| Crystal | Symmetry | System | Theory | Remark | Result |
|---|---|---|---|---|---|
| hydroxylated α-cristobalite SiO₂(101) with 4.9 single silanols per nm² | - | reaction O-H* + Sb(NMe2)3 → O-Sb(NMe2)2* + HNMe2 (first ligand exchange), 1.63 nm² surface cell | transition-state theory on ωB97M-V//r2SCAN+rVV10 | r2SCAN+rVV10 missed its lab check on barriers; a barrierless path may exist | log10 of the rate constant in s⁻¹ from the adsorbed state at 100 °C 10.2; log10 of the rate constant in s⁻¹ from the adsorbed state at 200 °C 10.6; log10 of the rate constant in s⁻¹ from the adsorbed state at 300 °C 10.9; log10 of the rate constant in s⁻¹ from the adsorbed state at 400 °C 11.0 |
| Ni(tmeda)Cl₂* + Al(C₂H₅)₂* → Ni(tmeda)Cl* + Al(C₂H₅)₂Cl* over Al-terminated Ni₂Al₃(10-11) | - | tmeda: tetramethylethylenediamine | optB88-vdW//rev-vdW-DF2 | this method puts whole depositions too far uphill | Δ_rE for separately adsorbed species -0.54 eV |
| amorphous oxide of In and Zn in the atomic ratio 2:1 | - | Zn atom (neighbours O at 1.96, 1.97, 2.01 and 2.02 Å; nearest metal Zn at 2.75 Å; 2.35 Å from the defect) at interstitial H (charge +1; as a hydroxyl; nearest metals Zn at 2.3 Å, In at 2.6 Å, In at 2.7 Å, In at 2.7 Å and In at 2.8 Å) | LAK ΔSCF on r2SCAN geometries | not checked against measurements; a learned potential made the glass; the structure isn't a minimum in HSE06; without the cell's charged background, about 0.2 eV higher per unit of positive charge | zinc 2p core-level binding energy minus its mean value in the film without defects 0.36 eV |
| initially adsorbate-free Mo(110) slab with F added at an areal density of 4.8 nm⁻² | - | recoil ejection of MoF2 from the surface, outward normal recoil on the MoF₂ moiety as a whole, bridging ligands shared with neighbours included, surface coordination 10 Mo-Mo/4 F-Mo, Mo 1.37 Å down from the highest atom, 0.84 nm² surface cell, 0 K, 10.04 eV, one trajectory | r2SCAN molecular dynamics | - | maximum restoring force on MoF₂ 5.37 eV/Å; outward normal displacement Δz of MoF₂ at the force maximum 0.790 Å; off-normal angle of the MoF₂ trajectory as it gets clear of the surface 9 °; lateral kinetic energy of MoF₂ as it clears the surface 0.02 eV; ro-vibrational KE of MoF₂ upon detachment from the surface 0.45 eV; instantaneous kinetic energy of the substrate atoms as the MoF₂ breaks clear 0.74 eV |
| CH₃* on F-precovered Al-terminated γ-TiAl(110) (17.5 F per nm²) | - | surface cell area 1.37 nm² | rev-vdW-DF2 | the surface itself rearranges; the layer rearranges into a lower form than its reference; the layer has a lower arrangement that the search missed; the search may have missed a lower arrangement of the layer; may include a further rebuilding of the surface | net charge of the adsorbed species by Bader analysis -0.68 e; change in work function due to adsorption 0.01 eV; highest-frequency harmonic mode of the adsorbate 3031 cm^-1 |
| clean MgO(100) slab | - | surface Mg atom (bonded to 5 O, and to O of the adsorbate; 0.1 Å above the adsorbate-free surface's top heavy atom) beside intact adsorbed iPrOH, adsorbed at a surface density of 0.71 × 10¹⁴ per cm² | r2SCAN on r2SCAN+rVV10 geometries | - | net Bader charge of the magnesium atom in the ground state 1.68 e; atoms-in-molecules (AIM) charge on Mg with the core vacancy present and its charge counted 2.29 e |
| gas-phase dissociative electron attachment e⁻ + MnCp(CO)(CNMe) → MnCp(CO)⁻ + CNMe | - | CNMe: methyl isocyanide | r2SCAN-D4//ωB97X-D3(BJ) | not checked against measurements; a ground state's spin is unsure | 0 K thermochemical threshold energy 0.80 eV |
| SiC | F-43m, #216 | S on C's site at the C core of the 30° Shockley partial, Burgers vector 1/6⟨112⟩, line along ⟨110⟩, glide plane (111), core structure: glide set, with its core atoms paired along the line, one defect per 12.3 Å of line | r²SCAN | - | nearest-neighbour distance of S in the bulk, charge state +2 2.18 Å; q_Löwdin(S), bulk, defect charge +2 0.02 e |
| diamond (C) | - | point defect Nb_C, charge 0, spin 1/2, about D2d symmetry, nucleus: C with 3 C at 1.49 to 1.50 Å and 1 Nb at 1.89 Å, 1.89 Å from the atom with the most spin, mean of 4 alike | r2SCAN on HSE06 geometries | in a test radical the isotropic part was over 25% off the all-electron value | isotropic HFCC for ¹³C -10.7 MHz; dipolar part of the ¹³C hyperfine interaction, (A∥ − A_iso)/2 -0.73 MHz |
| W(110)-(2×1)-O with O in threefold hollows at half-monolayer coverage | - | gain peak (mostly the antisymmetric deformation of CH3 bonded to Si) in the infrared difference spectrum (after less before, reacting groups only, field normal to the surface, 20 cm-1 line width) of the step SiMe3(NMe2) → SiMe3* + NMe2*, cell area 1.1 nm² | r2SCAN+rVV10 | not checked against measurements; the product may have lower forms | IR intensity increase ΔI per cell, as one line of the same peak height 6.5 km/mol |
| the aqueous cleavage of the Ti-O bond of TiF3-OSi(OH)3 (a cluster model of a silicate of Ti) by F⁻ | - | 3 further explicit waters, etchant at 1 mol/L, a path on which the metal first binds the new group | ωB97M-V/SMD//B3LYP-D4 | this method missed its lab check; the change with temperature is unreliable; the metal has fewer neighbors than in many solids, so may react far more easily than its film; the metal may hold too few waters; ωB97M-V's barriers on metals are below measured ones; forms with a further bridge, which can be much lower, were left out | Gibbs free energy of activation ΔG‡ at 80 °C for the greatest climb from the reactants or any previously reached minimum 38.5 kJ mol⁻¹; log10 k (Eyring, per bond, k in s⁻¹, 80 °C, 1 M etchant) 7.2 |
| AlN | P6₃mc, #186 | ordered alloy with B on 1 of 4 Al sites, wurtzite-derived Al₃BN₄ supercell, neutral, Cm, layered ordering with B filling whole (0001) planes | r²SCAN | B has broken a bond, so the cell is no longer wurtzite; good to about 1 Å³ | volume change per B atom relative to the pure host -6.4 Å3 |
| (10-10) surface of fluorinated wurtzite-type ZnO, 11.9 F atoms/nm² | - | ligand transfer F* + SiBr(CH3)3 → Br* + SiF(CH3)3, which hands Br to a top Zn atom (originally bonded to 4 F and 1 O), 1.34 nm² surface cell | rev-vdW-DF2//r2SCAN+rVV10 | not checked against measurements; the surface is metastable, as it has a lower form | energy of the most strongly bound state found relative to the separated reactants -1.70 eV; energy change from the most tightly bound state found to the separated products 0.59 eV |
| Mg atom inserted into amorphous Ga₂O₃ | - | charge state +2, averaged over cells | r2SCAN+rVV10 on r2SCAN geometries | not checked against measurements; a learned potential made the glass; a lower path may be missing | effective migration barrier over 10 Å, measured from the lowest site 2.86 eV |
| HfZrO4 | Pc | Mg on Hf's site next to W on Hf's site, polar orthorhombic phase, Hf and Zr in alternate (001) planes, charge -1, spin 1/2, about C1 symmetry, nucleus: W with 7 O at 1.92 to 2.27 Å, part of the defect and with the most spin | PBEsol on HSE06 geometries | - | Voronoi spin population of the atom 0.675 electrons |
| I adsorbed on clean Si(100)-p(2×2) with tilted dimers, 10.2 atoms/nm² | - | removal of one surface atom as SiI2(g), 1.18 nm² surface cell | rev-vdW-DF2//r2SCAN+rVV10 | not checked against measurements; a rebuilt layer, which a real surface needn't reach; an upper bound | lowest removal energy found among the sites, with any ligands supplied by the surface 1.02 eV |
| monoclinic (P21/c) HfO2 with Sr on 3.12% of the cation sites and Nb on 6.25% of the cation sites | - | stress-free, one quasi-random Hf29Nb2SrO64 cell | r2SCAN+rVV10 | - | effective coordination number of O 3.4; average first-shell bond length of O 2.123 Å |
| clean Si(001)-2×1 at an in-plane strain of −1.5% | - | neutral S atom on Si's site, 2.29 nm² surface cell | r2SCAN+rVV10 | includes a rearrangement of the surface | mean S–host bond length at a layer-4 site under a dimer row 2.20 Å |
| amorphous In-Ga-Zn oxide (In:Ga:Zn = 2:1:3) | - | In atom (bonded to 6 O; 3.51 Å from the defect) at an O vacancy (charge 0; the missing O was bonded to 2 In and 2 Zn; nearest metals Zn at 1.4 Å, In at 1.8 Å, Zn at 1.9 Å, In at 2.5 Å and In at 3.5 Å) | HSE06 on r2SCAN geometries | such values missed their lab check, which had only other elements; a learned potential made the glass; the sign means little, as η is near 1 | quadrupole coupling constant C_Q of ¹¹⁵In -85 MHz |
| elementary step (CH₃)₃CNH₂* → (CH₃)₃CNH* + H* on the Al-terminated (110) surface of Al₃Ta at a preadsorbed Al coverage of 17.2 nm⁻² | - | surface cell area 1.4 nm² | harmonic transition-state theory on RPBE//rev-vdW-DF2 | - | log10(k_1/s⁻¹), forward step, T = 200 °C 2.3; log10(k_1/s⁻¹), forward step, T = 300 °C 4.2; log10(k_1/s⁻¹), forward step, T = 400 °C 5.6; common logarithm of the rate constant of the back reaction in s⁻¹ per site, at 300 °C and unit coverages 2.5; common logarithm of the reaction probability per molecule striking the surface from the gas at 300 °C -11.2 |
| polar Pca2₁ phase of ZrO₂ with 6.25 cat.% Nd and compensating vacancies on 1.56% of O sites | - | (001)-oriented film, ε = -2% (biaxial), one Zr₃₀Nd₂O₆₃ special quasirandom structure, monodomain, x1 along the long cell axis, x3 along P referenced to fluorite | PBEsol | not checked against measurements | e33 -1.13 C/m²; e31 -0.61 C/m²; e32 -1.96 C/m²; e15 -0.03 C/m²; e24 0.89 C/m² |
| the reaction HCHO* → CH2* + O* on Rh(111) precovered with 6.0 Cl per nm² | - | 1.01 nm² cell | harmonic transition-state theory on RPBE//rev-vdW-DF2 | - | log10(k_1/s⁻¹), forward step, T = 200 °C -3.4; log10(k_1/s⁻¹), forward step, T = 300 °C -0.8; log10(k_1/s⁻¹), forward step, T = 400 °C 1.1; common logarithm of the rate constant of the back reaction in s⁻¹ per site, at 300 °C and unit coverages 3.3; log10(reaction probability per collision from the gas) at 300 °C, site blocking by the layer ignored -17.7 |
| amorphous oxide of In and Ga in the atomic ratio 1:5 | - | Ga atom (neighbours O at 1.85, 1.85, 1.87, 2.02 and 2.35 Å; nearest metal Ga at 2.76 Å; 4.1 Å from the defect) at an O vacancy with one H 2.1 Å away (charge 0; as H on metal; the missing O was bonded to 3 Ga; the metals nearest to the vacant site are Ga at 1.7 Å, Ga at 2.2 Å, Ga at 2.4 Å, Ga at 3.2 Å and Ga at 3.4 Å) | r²SCAN | not checked against measurements; a learned potential made the glass; this method's Ga and In couplings were 30 to 70% too small in two measured radicals; the isotropic part lacks core polarization; this form is never the stable one in HSE06 | isotropic component of the ⁶⁹Ga hyperfine coupling tensor 55.0 MHz; smallest-magnitude ⁶⁹Ga A-tensor principal value 53.2 MHz; ⁶⁹Ga hyperfine principal value (intermediate in magnitude) 53.6 MHz; ⁶⁹Ga hyperfine coupling A_zz (largest-magnitude principal value) 58.2 MHz |
| missing O atom near the interface of amorphous La₂O₃ with amorphous SiO₂ | - | 1.2 Å into the amorphous SiO2 from interface 1, total charge 0, reaction: Si-Si + H2O → Si-OH + H-Si | RPBE | one path at one site in one model; not checked against measurements | relative energy of the final state (zero: separated neutral site and H₂O gas molecule) -0.72 eV |
| reaction AlCl3* → AlCl2* + Cl* on Al-terminated RuAl(100) precovered with 2.5 Me-amd per nm² | - | 1.61 nm² cell, Me-amd: N,N'-dimethylacetamidinate | harmonic transition-state theory on optB88-vdW//rev-vdW-DF2 | the same calculation in rev-vdW-DF2 missed its lab check on clean surfaces' barriers; the barrier may be too high, as the path starts above the reactants' lowest state; the saddle has no imaginary mode on a rigid slab; may be too fast, as any rise to the separated fragments isn't counted | log10(reaction probability per collision from the gas) at 300 °C, site blocking by the layer ignored 0.0 |
| the aqueous cleavage of the Si-B bond of SiH2(OH)-BH3⁻ (a cluster model of boron-doped silicon) by NH2O⁻ | - | 3 further explicit waters, etchant at 1 mol/L, direct path with no adduct | LC-ωPBE-D3(BJ)/SMD//B3LYP-D4 | this method missed its lab check; the change with temperature is unreliable; continuum solvation is poor at so high a charge | log10 k (Eyring, per bond, k in s⁻¹, 80 °C, 1 M etchant) -7.5 |
| acidic Si–C hydrolysis (cluster: Si(OH)₃-CH₃, model for: low-k SiCOH, etchant: aq. H₃O⁺) | - | no extra explicit waters, [etchant] = 1 mol/L, direct path with no adduct formed | ωB97M-V/SMD//B3LYP-D4 | this method missed its lab check; a structure keeps a stray imaginary mode; with so few waters the separated reactants lie too high, so the etchant seems too reactive | complexation free energy at 25 °C (reactant complex minus separated reactants) -5.7 kJ mol⁻¹ |
| substitutional Ir impurity at a lattice site 4.2 Å beneath the (0001) surface of Ru | - | - | r2SCAN+rVV10 on rescaled rev-vdW-DF2 geometries | the same calculation in rev-vdW-DF2 missed its lab check on pure metals | E_sub (Ir replacing Ru, solid Ir and Ru as references) -0.25 eV |
| wet OH⁻ etch of the Si-C bond in SiF₃-CH=CH₂ (cluster model of low-k film, as-made or plasma-exposed) | - | 3 additional explicit H₂O, etchant at 1 mol L⁻¹, associative reaction path | ωB97M-V/SMD//B3LYP-D4 | this method missed its lab check; no saddle was found, so a constrained structure stands in for it; in ωB97M-V/SMD it lies below a neighboring minimum, so is no barrier from that side | G_rel of the Si–O bond-forming, H-transfer transition state TS1 (25 °C, zero at separated reactants) 32.7 kJ mol⁻¹ |
| amorphous Ga-Zn oxide (Ga:Zn = 2:1) | - | Zn atom (bonded to 4 O; 3.98 Å from the defect) at an O vacancy holding two H (charge 0; as two H on metals; the missing O was bonded to 2 Ga and 1 Zn; nearest metals Ga at 1.7 Å, Zn at 1.8 Å, Ga at 2.1 Å, Ga at 3.0 Å and Ga at 3.3 Å) | LAK on r2SCAN geometries | such values missed their lab check; a learned potential made the glass | electric quadrupole interaction constant C_Q(⁶⁷Zn) 32.0 MHz |
| ZrN | Fm-3m | interstitial Br, most stable site, Br takes a site of N and pushes that atom out, Br next to 4 N and 6 Zr, host N displaced off the lattice sites, Br taken from Br2 gas | r2SCAN+rVV10 on rescaled r2SCAN geometries | not checked against measurements; the small cell strains the interstitial, raising its energy | solution energy E_sol excluding zero-point energy 8.76 eV; heat of solution with the ZPE correction calculated in r2SCAN 8.80 eV |
| the aqueous reaction HF + Al(NH2)2(NH3)(NHAl(NH2)2(NH3)) → AlF(NH2)2(NH3) + Al(NH2)3(NH3) | - | undissociated molecules at 1 mol/L in pure water, no explicit solvent | r2SCAN-D4/SMD//B3LYP-D4 | checked against only a few measurements; the continuum hydrates HF too weakly | Δ_rG(25 °C) -115.0 kJ mol⁻¹ |